Computed values

Compound	Case	Method	Remark	log10 of the reactive sticking coefficient at 300 °C, neglecting site blocking by the layer
H₂* → 2 H* on C₂H₅-precovered Ru(0001) (5.9 C₂H₅/nm²)	1.02 nm² cell	harmonic transition-state theory on RPBE//rev-vdW-DF2	any barrier to entering the layer is left out; no saddle, as the path falls straight to the products	-2.8
CH₃CH₂OH(ads) → CH₃CHOH(ads) + H(ads) on Mo(110) at a CO precoverage of 10.7 nm⁻²	1.12 nm² cell	harmonic transition-state theory on RPBE//rev-vdW-DF2	-	-29.4